DFT results

ZnGeSe (P3m1); LDA; elastic constant C13: 55.48 GPa; elastic constant C33: 118.3 GPa; elastic constant C44: 50.20 GPa; Poisson's ratio (Hill average): 0.279; longitudinal speed of sound in a polycrystal: 4.316 km/s; transverse speed of sound in a polycrystal: 2.391 km/s
CrRh2Ni9 (P4/mmm); PBEsol; elastic constant C13: 192.0 GPa; elastic constant C33: 320.3 GPa; elastic constant C44: 147.3 GPa; largest spin moment on one atom: 1.528 μB; Poisson's ratio (Hill average): 0.304; longitudinal speed of sound in a polycrystal: 6.194 km/s
Cu2MnCl4 (I-4); PBEsol; elastic constant C13: 31.22 GPa; elastic constant C33: 35.90 GPa; elastic constant C44: 7.52 GPa; Poisson's ratio (Hill average): 0.429; longitudinal speed of sound in a polycrystal: 3.238 km/s; transverse speed of sound in a polycrystal: 1.143 km/s
PdSe (R-3m); r2SCAN+rVV10; elastic constant C13: 46.80 GPa; elastic constant C33: 72.69 GPa; elastic constant C44: 18.34 GPa; Poisson's ratio (Hill average): 0.377
Mg3Cd4Se7 (R3m); PBEsol; elastic constant C13: 35.03 GPa; elastic constant C33: 78.88 GPa; elastic constant C44: 13.29 GPa; Poisson's ratio (Hill average): 0.362; longitudinal speed of sound in a polycrystal: 3.874 km/s; transverse speed of sound in a polycrystal: 1.803 km/s
LiAgSr2Te2F2 (P-4m2); PBEsol; elastic constant C13: 36.98 GPa; elastic constant C33: 59.17 GPa; elastic constant C44: 29.36 GPa; Poisson's ratio (Hill average): 0.284; longitudinal speed of sound in a polycrystal: 3.819 km/s; transverse speed of sound in a polycrystal: 2.096 km/s
EuAuTeF (P4/nmm); PBEsol; elastic constant C13: 55.23 GPa; elastic constant C33: 61.78 GPa; elastic constant C44: 10.13 GPa; largest spin moment on one atom: 6.736 μB; Poisson's ratio (Hill average): 0.398; longitudinal speed of sound in a polycrystal: 2.852 km/s
CsLiInBi (R3m); r2SCAN; elastic constant C13: 9.63 GPa; elastic constant C33: 27.64 GPa; elastic constant C44: 11.19 GPa; Poisson's ratio (Hill average): 0.254; longitudinal speed of sound in a polycrystal: 2.460 km/s; transverse speed of sound in a polycrystal: 1.412 km/s